An O atom (bonded to 2 Ga and 1 Zn at 1.88 to 1.95 Å) in a-In–Ga–Zn–O with cation ratio In:Ga:Zn = 1:2:1 (melt-quench model no. 7, without defects) was studied in LAK on r2SCAN geometries (remark: such values missed their lab check; a learned potential made the glass), where its C_Q (e²qQ/h) of ¹⁷O equals 5.24 MHz.
Within detailed balance with unit sticking on rev-vdW-DF2, Al(dmap)Cl2 adsorbed on Al-terminated NiAl(100) (dmap: 1-dimethylamino-2-propoxide) (remark: this method missed its lab check on binding energies) is found to have a log10 k_des(200 °C) in s⁻¹ of -8.7, a log10 k_des(300 °C) in s⁻¹ of -4.0 and a log10 k_des(400 °C) in s⁻¹ of -0.7.
Within r2SCAN, an O atom (of a hydroxyl; neighbours Ga at 2.05 Å (which has 5 O), In at 2.20 Å (6 O), In at 2.47 Å (5 O); H at 1.000 Å; 1.0 Å from the defect) at interstitial H (charge +1; as a hydroxyl; nearest metals Ga at 2.4 Å, In at 2.6 Å, In at 2.7 Å, In at 2.9 Å and In at 3.1 Å) in non-crystalline In-Ga oxide of metal composition In:Ga = 3:1 (remark: such values missed their lab check; a learned potential made the glass) is found to have a C_Q (e²qQ/h) of ¹⁷O of -4.45 MHz and an EFG asymmetry parameter η of 0.72.
The reaction Ge-S + NH3 → Ge-NH2 + H-S of one molecule with one Ge-S bond in a-GeS2 (representative scissile bond of 2.23 Å, attacked Ge center 4-fold coordinated by S, departing S 2-fold by Ge with a bond angle of 109°) was studied in r2SCAN+rVV10 (remark: a learned potential made the glass; other bonds change too), where its ΔZPE of reaction (vs. free molecule + bare glass) equals 0.04 eV.
Within HSE06, a vacancy of P next to interstitial H in zinc-blende GaP (F-43m) (charge -1, spin 1/2, about Cs symmetry, nucleus: P with 4 Ga at 2.35 to 2.40 Å, 2.4 Å from the atom with the most spin) is found to have a Voronoi spin population of the atom of 0.075 electrons, a PAW-sphere s spin population of the atom of 0.010 electrons, an atomic p spin population ρp (PAW sphere) of 0.029 electrons and a Nd↑ − Nd↓ in the atom's PAW sphere of 0.004 electrons.
Within HSE06 on r2SCAN geometries, a Ga atom (bonded to 4 O; 3.19 Å from the defect) at an O vacancy holding two H (charge +2; as one H on metal and a hydroxyl; the missing O was bonded to 1 Ga and 3 Zn; nearest metals Ga at 1.7 Å, Zn at 2.1 Å, Zn at 2.3 Å, Zn at 2.9 Å and Ga at 3.4 Å) in non-crystalline Ga-Zn oxide of metal composition Ga:Zn = 1:2 (remark: such values missed their lab check; a learned potential made the glass; the sign means little, as η is near 1) is found to have a ⁷¹Ga QCC (C_Q) of -11.4 MHz.
the gas-phase dissociative ionization e⁻ + TaCl(NMe2) → TaCl + NMe2⁺ (rearranged) + 2 e⁻ was studied in PBE0-D3(BJ)//ωB97X-D3(BJ) (remark: not checked against measurements; a ground state's spin is unsure), where its thermochemical threshold at 0 K equals 10.19 eV.
Within PBEsol on rescaled r2SCAN geometries, a freestanding 0.37-nm-thick (10-10)-oriented thin film of TaSi2 (P6_222) (5 atomic planes, both surfaces truncated at the Si plane 0.66 Å above the next Si plane) (remark: this method missed its lab check on elements' work functions) is found to have a Φ of 4.55 eV.